First-principles data

With r²SCAN, we obtain for lanthanum fluoride selenide (P-6m2, no. 187) (remark: signs depend on the cell's orientation) an ionic Pockels coefficient r22 of -3.08 pm/V.
With r²SCAN, we obtain for Zr2SbP (P63/mmc) an Eliashberg coupling constant λ of 0.15, a partial λ of the lowest three phonon branches relative to λ_tot of 16 %, a superconducting critical temperature T_c of 0.00 K, a superconducting critical temperature T_c (anisotropic calculation) of 0.00 K, a renormalized Sommerfeld coefficient γ_0(1 + λ_ep) of 2.9 mJ/(K² mol of formula units) and a spin-summed Fermi-level DOS of 0.26 per eV per atom.
In experiments on Be2C (Fm-3m), the refractive index is 2.635. With HSE, we obtain for antifluorite beryllium carbide a high-frequency relative permittivity of 6.50, a refractive index n of 2.55, a double refraction of 0.000, a normal-incidence reflectivity from ε_∞ of 0.190 and an electronic polarizability of 3.12 Å³ per formula unit.
With r2SCAN+rVV10, we obtain for AlC4N2H4Br3 (C2/c, no. 15) an average on-site force constant of Al of 205 N/m, an average on-site force constant of C of 828 N/m, an average on-site force constant of N of 651 N/m, an average on-site force constant of H of 234 N/m and an average on-site force constant of Br of 79 N/m.
Calculations on In3AsP2 (Cc, no. 9) (for T = 600 K) with r2SCAN+rVV10 yield a phonon frequency below which 50% of the heat is carried of 36 cm⁻¹ and a phonon frequency below which 90% of the heat is carried of 82 cm⁻¹.
Calculations on C12H6N4O2Zn (Pc, no. 7) with r2SCAN and r2SCAN+rVV10 (remark: signs depend on the cell's orientation) yield an ionic Pockels coefficient r21 of 0.50 pm/V, an ionic Pockels coefficient r42 of -0.31 pm/V, an ionic Pockels coefficient r11 of -0.44 pm/V, an ionic Pockels coefficient r62 of 0.02 pm/V, an ionic Pockels coefficient r23 of 0.10 pm/V and an ionic Pockels coefficient r31 of 0.20 pm/V.
Calculations on electrons in the conduction band of β-sodium metaaluminate with r2SCAN + SOC yield a maximum PF/τ at 300 K of 2.8 ×10¹⁰ W/(m K² s), a maximum PF/τ at 600 K of 7.7 ×10¹⁰ W/(m K² s) and a maximum PF/τ at 900 K of 14 ×10¹⁰ W/(m K² s).
Calculations on Ga4GeSb2Se (I-42m, no. 121) with r2SCAN+rVV10 yield an rms vibrational amplitude of gallium along a single axis at T = 298 K of 0.108 Å, an rms vibrational amplitude of germanium along a single axis at T = 298 K of 0.101 Å, an rms vibrational amplitude of antimony along a single axis at T = 298 K of 0.098 Å and an rms vibrational amplitude of selenium along a single axis at T = 298 K of 0.095 Å.
Calculations on holes in AlAsO4 (P3121) with r2SCAN + SOC (remark: The holes are so heavy that they may hop rather than move in bands, which the calculation assumes) yield a maximum PF/τ at 300 K of 11 ×10¹⁰ W/(m K² s), a maximum PF/τ at 600 K of 13 ×10¹⁰ W/(m K² s) and a maximum PF/τ at 900 K of 14 ×10¹⁰ W/(m K² s).
With r2SCAN+rVV10, we obtain for LaAgSeS (R-3m, no. 166) (remark: without LO-TO splitting) a highest optical phonon frequency at Γ of 274 cm⁻¹.
Calculations on BaSr2Fe2O6 (I4/mmm, no. 139) (for T = 600 K) with r2SCAN+U yield a lattice contribution to the thermal conductivity parallel to a of 2.4 W m⁻¹ K⁻¹, a lattice thermal conductivity κ_l in the b direction of 2.4 W m⁻¹ K⁻¹ and a lattice thermal conductivity along the c axis of 2.0 W m⁻¹ K⁻¹.
Calculations on AgCuAl2S4 (I-42m, no. 121) with r²SCAN yield a max. thickness-shear k² of 0.6 %, a max. e31,f (clamped film) of 0.16 C m⁻² and a (e_31,f²/ε)_max of 0.4 GPa.
With r²SCAN, we obtain for Ba2Si5N8 (Pmn21) (at 600 K) a phonon frequency below which 50% of the heat is carried for a grain size of 100 nm of 213 cm⁻¹ and a phonon frequency below which 90% of the heat is carried for a grain size of 100 nm of 611 cm⁻¹.
Calculations on Rb2NaRhF6 (Fm-3m) with r²SCAN yield a centroid of the Rb-projected phonon DOS of 85 cm⁻¹, a centroid of the Na-projected phonon DOS of 221 cm⁻¹, a centroid of the Rh-projected phonon DOS of 257 cm⁻¹ and a centroid of the F-projected phonon DOS of 280 cm⁻¹.
Calculations on Y2SiO4S (Pbcm, no. 57) (for T = 300 K) with r²SCAN yield a κ_L ∥ a (within one 100 nm grain) of 2.4 W m⁻¹ K⁻¹, a grain-interior phonon thermal conductivity parallel to b at 100 nm grain size of 4.2 W m⁻¹ K⁻¹ and a phonon thermal conductivity in the c direction inside one 100 nm grain of 2.6 W m⁻¹ K⁻¹.
Calculations on thallium tantalum selenide (I-43m, no. 217) with r2SCAN+rVV10 and r2SCAN yield an average ħω_LO of 13 meV.